Simulation summary

Q: What does PBEsol give for SnS [P-6m2]?
A: The calculated density is 5.389 g/cc, the mean distance to the closest neighbouring atom is 2.879 Å, the unit cell dimension a is 3.778 Å, the c is 3.759 Å and the avg. NN distance at the Sn site (6 neighbors) is 2.879 Å.
Measurements on SnS (orthorhombic, Pnma) find a density of 5.08 g/cm³.

Q: What does r2SCAN give for rock-salt NaF [Fm-3m]?
A: The calculated density is 2.899 g/cc, the mean distance to the closest neighbouring atom is 2.291 Å, the unit cell dimension a is 4.582 Å and the avg. NN distance at the F site (6 neighbors) is 2.291 Å.
As measured, it has a density of 2.8 g/cm³ (villiaumite) and a = 4.62 Å (cubic).

Q: What does rVV10 give for SnSeTe [P-3m1]?
A: The calculated density is 5.835 g/cc, the mean distance to the closest neighbouring atom is 2.919 Å, the unit cell dimension a is 4.062 Å, the c is 12.96 Å and the avg. NN distance at the Sn site (6 neighbors) is 3.109 Å.

Task: estimate the rev-vdW-DF2 result for HI [#36].
Answer: calculated density 3.734 g/cc, mean distance to the closest neighbouring atom 1.670 Å, lattice constant b 5.737 Å, c 5.848 Å and mean first-shell distance at the I site 1.670 Å
In experiments on HI (phase not stated), the density is 3.58 g/cm³ (corrected to 0 K).

Task: estimate the PBEsol result for Pd2AuNiGe2 [P-6m2].
Answer: calculated density 11.56 g/cc, mean distance to the closest neighbouring atom 2.538 Å, unit cell dimension a 4.242 Å, c 5.658 Å and avg. NN distance at the Au site (3 neighbors) 2.449 Å

Task: estimate the PBE result for MgCdPb$_{2}$O$_{6}$ [#146].
Answer: calculated density 7.967 g/cc, mean distance to the closest neighbouring atom 2.153 Å, unit cell dimension a 5.626 Å, c 14.76 Å and avg. NN distance at the Pb site (6 neighbors) 2.222 Å

Q: What does PBE give for Al2PAs [P3m1]?
A: The calculated density is 2.995 g/cc, the mean distance to the closest neighbouring atom is 2.417 Å, the unit cell dimension a is 3.964 Å, the c is 13.02 Å and the avg. NN distance at the Al site (4 neighbors) is 2.433 Å.

Q: What does PBEsol give for Tl$_{2}$Ge$_{2}$Cl$_{3}$Br$_{3}$ [#115]?
A: The calculated density is 5.137 g/cc, the mean distance to the closest neighbouring atom is 2.820 Å, the unit cell dimension a is 5.258 Å, the c is 10.52 Å and the avg. NN distance at the Tl site (12 neighbors) is 3.719 Å.

Q: What does PBEsol give for HfGeSi2O8 [C2/m]?
A: The calculated density is 6.449 g/cc, the mean distance to the closest neighbouring atom is 1.827 Å, the unit cell dimension a is 8.781 Å, the lattice constant b is 5.781 Å, the c is 4.417 Å and the conventional unit cell angle β is 91.43 degrees.

Q: What does PBEsol give for NiAg$_{3}$ [#25]?
A: The calculated density is 10.50 g/cc, the mean distance to the closest neighbouring atom is 2.732 Å, the unit cell dimension a is 2.786 Å, the lattice constant b is 4.542 Å, the c is 4.779 Å and the avg. NN distance at the Ni site (12 neighbors) is 2.770 Å.

Q: What does PBEsol give for TaWN$_{2}$ [#123]?
A: The calculated density is 15.91 g/cc, the mean distance to the closest neighbouring atom is 2.161 Å, the unit cell dimension a is 3.080 Å, the c is 4.322 Å and the avg. NN distance at the W site (6 neighbors) is 2.172 Å.

Q: What does PBEsol give for bcc Sb?
A: The calculated density is 7.783 g/cc, the mean distance to the closest neighbouring atom is 3.232 Å, the unit cell dimension a is 3.732 Å and the min. NN distance for Sb is 3.232 Å.
When Sb (trigonal, R-3m) is measured, the density is 6.62 g/cm³ (293 K).